Computed values

HfPdAs (P-62m, no. 189) by r2SCAN → volume per atom 16.9 A^3/atom
CsKInBi (R3m, no. 160) by HLE17 → orientationally averaged effective hole mass (harmonic average) 0.796 mₑ
Mo2Co2Al (Immm) by r2SCAN → average DOS within approximately ±0.2 eV of the Fermi level 0.966 states/eV per atom
Hg<sub>2</sub>PoTe (P4/mmm, no. 123), +2% [110] uniaxial strain by HSE12 → average DOS within approximately ±0.2 eV of the Fermi level 0.444 states/eV per atom, average Fermi velocity 7.989 10⁵ m/s, strain energy 2.738 meV per atom, uniaxial tensile stress (negative in compression) 1.522 GPa
Cs<sub>2</sub>PbF<sub>6</sub> (Fm-3m, no. 225) by evGW@r2SCAN → calculated energy gap 8.66 eV
Ce1 Cu2 Si2 (I4/mmm, no. 139), under 4 GPa pressure by r2SCAN → unit-cell parameter a 4.025 angstrom, lattice parameter c 9.656 angstrom, calculated density 6.867 g/cm3, average nearest-neighbour interatomic distance 2.496 angstrom, shortest Cu–neighbor distance in the first coordination shell 2.367 angstrom, largest Cu–ligand distance in the first coordination shell 2.367 angstrom [measured: Ce1 Cu2 Si2 (ThCr2Si2 type, I4/mmm) at ambient pressure: a = 4.103, c = 9.926 Å (polycrystal, cast sample, <200 ppm Fe, X-ray Guinier powder)]
SbAsTe3 (P1) by LDA (remark: doubtful: it includes the strain energy of another functional's geometry) → E − E(P21/m ordering) 7.148 meV per atom
Li<sub>3</sub>NiO<sub>2</sub> (P4<sub>2</sub>/mnm, no. 136) by PBEsol → average DOS within approximately ±0.4 eV of the Fermi level 0.445 states/eV per atom, spin polarisation near the Fermi level -95.95 %, maximum spin magnetic moment on a single atom 0.761 μB
Pb<sub>3</sub>CdSnTe<sub>5</sub> (R-3m, no. 166), R3m-type order, 14% pairs of dissimilar atoms by SCAN+rVV10 (remark: doubtful: it includes the strain energy of another functional's geometry) → total energy minus that of the R3m configuration in which 29% of pairs are unlike 1.574 meV per atom
Ag<sub>2</sub>Cu<sub>5</sub> (R-3m, no. 166) by EAM (force field) → elastic Debye temperature θ<sub>D</sub> 318.8 K
Sr<sub>2</sub>ZrPt<sub>3</sub>Sb<sub>4</sub> (P-4m2, no. 115), under biaxial strain of +2.4% in the (001) plane by LDA+SOC → average DOS within approximately ±0.2 eV of the Fermi level 0.422 states/eV per atom, average in-plane stress (tensile positive) 2.259 GPa
C<sub>5</sub>H<sub>7</sub>N<sub>11</sub>O<sub>6</sub> (P-1, no. 2), pressure: 1 GPa by rVV10 (remark: doubtful) → electron effective mass 5.25 mₑ
Cd<sub>3</sub>Hg<sub>2</sub>ZnSe<sub>6</sub> (P3m1, no. 156) by r2SCAN → c<sub>33</sub> 90.66 GPa, c<sub>44</sub> 12.90 GPa, polycrystalline Poisson's ratio ν (Hill average) 0.368, longitudinal acoustic velocity (polycrystalline average) 3.393 km/s, isotropic aggregate V<sub>S</sub> 1.550 km/s, elastic Debye temperature θ<sub>D</sub> 171.2 K
C2H5N3O3 (Cc) by DD-PBE0 → calculated lowest direct band-gap energy E<sub>dir</sub> 6.768 eV
SrScAg<sub>2</sub>Ga<sub>2</sub> (P-3m1, no. 164) by optB86b-vdW → average DOS within approximately ±0.2 eV of the Fermi level 0.526 states/eV per atom
wolframite InTaO<sub>4</sub>, under biaxial strain of -2% in the (010) plane by r2SCAN → electron effective mass 1.05 mₑ
SrWO<sub>4</sub> (P2/c, no. 13) by HSE06 → calculated lowest direct band-gap energy E<sub>dir</sub> 4.906 eV
Ba4Ge3O10 (I4/mmm) by rigid-ion Morse (force field) → B<sub>0</sub> 146 GPa
MgYPd (P63/mmc) by PBEsol → average DOS within approximately ±0.2 eV of the Fermi level 0.755 states/eV per atom, ΔE relative to P-62m 81.27 meV per atom
Ca2MgAg4Al3 (P-4m2) by r2SCAN (remark: doubtful) → unit-cell parameter a 4.389 angstrom, lattice parameter c 11.07 angstrom
Ta<sub>5</sub>Se<sub>4</sub> (I4/m, no. 87) by r2SCAN+D3(BJ) → heat of formation -0.58 eV/atom
Sn2BiNbO6 (R3), +3% uniaxial strain along [11-20] by HSE06 → calculated energy gap 2.64 eV
PuRh<sub>3</sub> (Pm-3m, no. 221), under biaxial strain of +3% in the (110) plane by PBEsol → average DOS within approximately ±0.2 eV of the Fermi level 4.285 states/eV per atom, average Fermi velocity 0.977 10⁵ m/s, strain energy 27.74 meV per atom, average in-plane stress (tensile positive) 9.777 GPa
ScBN2 (R3m) by r2SCAN → wavenumber of the lowest-lying optical phonon at the Brillouin zone centre (negative if imaginary) 110.9 cm⁻¹
Co2Pt2Ni3 (R-3m), -3.6% uniaxial strain along [1-100], other dimensions held by PBEsol → average nearest-neighbour interatomic distance 2.445 angstrom, shortest Pt–neighbor distance in the first coordination shell 2.532 angstrom, largest Pt–ligand distance in the first coordination shell 2.635 angstrom
SnMoS2Se2 (Pm), at 4 GPa by r2SCAN+rVV10 → volume per atom 20.8 A^3/atom
BaBi<sub>2</sub>ZrO<sub>6</sub> (R3, no. 146) by SCAN → calculated lowest direct band-gap energy E<sub>dir</sub> 3.422 eV
La2SbTe (Cmme) by WC → calculated energy gap 0.00 eV
ZrTiGe2O8 (I-4), -1.2% biaxial strain in the (001) plane by PBEsol (remark: doubtful) → electron effective mass 5.99 mₑ
Hf<sub>2</sub>IrGa<sub>3</sub> (R-3m, no. 166) by OFR2 → average DOS within approximately ±0.2 eV of the Fermi level 0.506 states/eV per atom
BaCaSbBr (R-3m, no. 166) by r2SCAN → electron effective mass 0.68 mₑ
Co<sub>2</sub>NiGa<sub>3</sub> (P4/mmm, no. 123), under biaxial strain of -1.5% in the (001) plane by PBEsol → volume per atom 11.7 A^3/atom